Relaxed structures from a DFT study of the step Cl* + H* → HCl (earlier: HCl dissociates at a bond to H) on bare Rh(111)

They can include metastable forms, forms that only their symmetry keeps from distorting, and reference structures, such as a clean host or a free molecule. Many lattices were held, and may come from another functional. Learned potentials proposed many of the starting structures, and made any amorphous part.

A slab (1 Cl, 1 H and 64 Rh atoms), relaxed in r2SCAN+rVV10 with the first 32 atoms held:
66
Lattice="10.7142 0 0 -5.3571 9.2788 0 0 0 18" pbc="T T F"
Rh 0 1.546 4.75
Rh 2.679 1.546 4.75
Rh 5.357 1.546 4.75
Rh 8.036 1.546 4.75
Rh -1.339 3.866 4.75
Rh 1.339 3.866 4.75
Rh 4.018 3.866 4.75
Rh 6.696 3.866 4.75
Rh -2.679 6.186 4.75
Rh 0 6.186 4.75
Rh 2.679 6.186 4.75
Rh 5.357 6.186 4.75
Rh -4.018 8.506 4.75
Rh -1.339 8.506 4.75
Rh 1.339 8.506 4.75
Rh 4.018 8.506 4.75
Rh 1.339 0.773 6.937
Rh 4.018 0.773 6.937
Rh 6.696 0.773 6.937
Rh 9.375 0.773 6.937
Rh 0 3.093 6.937
Rh 2.679 3.093 6.937
Rh 5.357 3.093 6.937
Rh 8.036 3.093 6.937
Rh -1.339 5.413 6.937
Rh 1.339 5.413 6.937
Rh 4.018 5.413 6.937
Rh 6.696 5.413 6.937
Rh -2.679 7.732 6.937
Rh 0 7.732 6.937
Rh 2.679 7.732 6.937
Rh 5.357 7.732 6.937
Rh 2.678 0.02 9.122
Rh 5.355 0.007 9.1
Rh 8.029 0.004 9.097
Rh 10.708 0.006 9.094
Rh 1.338 2.324 9.093
Rh 4.013 2.322 9.09
Rh 6.689 2.318 9.1
Rh 9.37 2.318 9.092
Rh 0.015 4.631 9.119
Rh 2.674 4.638 9.093
Rh 5.339 4.63 9.122
Rh 8.032 4.64 9.091
Rh -1.342 6.962 9.091
Rh 1.338 6.964 9.092
Rh 4.01 6.961 9.094
Rh 6.691 6.962 9.084
Rh -0.038 1.532 11.248
Rh -2.687 6.191 11.248
Rh 2.672 6.226 11.248
Rh 5.359 6.196 11.249
Rh -4.026 8.498 11.249
Rh 2.671 1.501 11.287
Rh 5.351 1.55 11.278
Rh 8.056 1.565 11.279
Rh -1.358 3.875 11.251
Rh 1.287 3.896 11.295
Rh 4.053 3.895 11.287
Rh 6.703 3.886 11.256
Rh -0.017 6.198 11.251
Rh -1.354 8.489 11.256
Rh 1.333 8.479 11.279
Rh 4.027 8.5 11.256
H 6.691 0.775 12.25
Cl 2.661 3.103 13.114

A slab (1 Cl, 1 H and 64 Rh atoms), relaxed in rev-vdW-DF2 with the first 32 atoms held:
66
Lattice="10.7142 0 0 -5.3571 9.2788 0 0 0 18" pbc="T T F"
Rh 0 1.546 4.75
Rh 2.679 1.546 4.75
Rh 5.357 1.546 4.75
Rh 8.036 1.546 4.75
Rh -1.339 3.866 4.75
Rh 1.339 3.866 4.75
Rh 4.018 3.866 4.75
Rh 6.696 3.866 4.75
Rh -2.679 6.186 4.75
Rh 0 6.186 4.75
Rh 2.679 6.186 4.75
Rh 5.357 6.186 4.75
Rh -4.018 8.506 4.75
Rh -1.339 8.506 4.75
Rh 1.339 8.506 4.75
Rh 4.018 8.506 4.75
Rh 1.339 0.773 6.937
Rh 4.018 0.773 6.937
Rh 6.696 0.773 6.937
Rh 9.375 0.773 6.937
Rh 0 3.093 6.937
Rh 2.679 3.093 6.937
Rh 5.357 3.093 6.937
Rh 8.036 3.093 6.937
Rh -1.339 5.413 6.937
Rh 1.339 5.413 6.937
Rh 4.018 5.413 6.937
Rh 6.696 5.413 6.937
Rh -2.679 7.732 6.937
Rh 0 7.732 6.937
Rh 2.679 7.732 6.937
Rh 5.357 7.732 6.937
Rh 2.676 0.018 9.13
Rh 5.353 0.007 9.112
Rh 8.029 0.004 9.11
Rh 10.707 0.006 9.105
Rh 1.336 2.324 9.107
Rh 4.012 2.323 9.103
Rh 6.688 2.32 9.112
Rh 9.368 2.319 9.102
Rh 0.013 4.632 9.129
Rh 2.673 4.64 9.107
Rh 5.34 4.632 9.131
Rh 8.03 4.641 9.101
Rh -1.343 6.963 9.101
Rh 1.336 6.965 9.102
Rh 4.009 6.962 9.105
Rh 6.69 6.963 9.097
Rh -0.035 1.533 11.268
Rh 2.669 1.506 11.303
Rh 5.35 1.551 11.295
Rh 8.053 1.565 11.297
Rh -1.359 3.874 11.269
Rh 1.288 3.896 11.31
Rh 4.048 3.895 11.303
Rh 6.701 3.886 11.275
Rh -2.686 6.19 11.266
Rh -0.017 6.199 11.269
Rh 2.672 6.223 11.268
Rh 5.359 6.197 11.268
Rh -4.026 8.499 11.267
Rh -1.355 8.491 11.275
Rh 1.332 8.481 11.297
Rh 4.024 8.502 11.274
H 6.692 0.775 12.293
Cl 2.66 3.104 13.14

A slab (1 Cl, 1 H and 64 Rh atoms), relaxed in PBEsol with the first 32 atoms held:
66
Lattice="10.7142 0 0 -5.3571 9.2788 0 0 0 18" pbc="T T F"
Rh 0 1.546 4.75
Rh 2.679 1.546 4.75
Rh 5.357 1.546 4.75
Rh 8.036 1.546 4.75
Rh -1.339 3.866 4.75
Rh 1.339 3.866 4.75
Rh 4.018 3.866 4.75
Rh 6.696 3.866 4.75
Rh -2.679 6.186 4.75
Rh 0 6.186 4.75
Rh 2.679 6.186 4.75
Rh 5.357 6.186 4.75
Rh -4.018 8.506 4.75
Rh -1.339 8.506 4.75
Rh 1.339 8.506 4.75
Rh 4.018 8.506 4.75
Rh 1.339 0.773 6.937
Rh 4.018 0.773 6.937
Rh 6.696 0.773 6.937
Rh 9.375 0.773 6.937
Rh 0 3.093 6.937
Rh 2.679 3.093 6.937
Rh 5.357 3.093 6.937
Rh 8.036 3.093 6.937
Rh -1.339 5.413 6.937
Rh 1.339 5.413 6.937
Rh 4.018 5.413 6.937
Rh 6.696 5.413 6.937
Rh -2.679 7.732 6.937
Rh 0 7.732 6.937
Rh 2.679 7.732 6.937
Rh 5.357 7.732 6.937
Rh 2.676 0.019 9.098
Rh 5.353 0.007 9.081
Rh 8.029 0.004 9.079
Rh 10.708 0.006 9.075
Rh 1.337 2.324 9.076
Rh 4.011 2.323 9.073
Rh 6.688 2.32 9.081
Rh 9.369 2.32 9.071
Rh 0.012 4.632 9.095
Rh 2.673 4.639 9.077
Rh 5.339 4.632 9.098
Rh 8.03 4.641 9.071
Rh -1.343 6.963 9.072
Rh 1.336 6.964 9.071
Rh 4.009 6.962 9.075
Rh 6.691 6.962 9.069
Rh -0.038 1.532 11.207
Rh 2.67 1.505 11.247
Rh 5.353 1.549 11.236
Rh 8.052 1.564 11.234
Rh -1.36 3.875 11.208
Rh 4.05 3.895 11.247
Rh 6.702 3.887 11.213
Rh -2.686 6.19 11.208
Rh -0.018 6.199 11.208
Rh 2.672 6.227 11.207
Rh 5.358 6.198 11.208
Rh -4.027 8.499 11.208
Rh -1.355 8.49 11.213
Rh 1.332 8.482 11.234
Rh 4.026 8.501 11.214
Rh 1.288 3.896 11.252
H 6.696 0.773 12.208
Cl 2.663 3.102 13.023
